Task: estimate the rVV10 result for BeHF (No. 24).
Answer: volume per atom 10.3 Å^3/atom

Q: What does r2SCAN+D3(BJ) give for 2H-WS$_2$ (No. 194) (-4.5% [1$\bar{1}$00] uniaxial strain)?
A: The frequency of the lowest Γ-point optical mode (negative values denote imaginary frequencies) is 25.23 cm-1.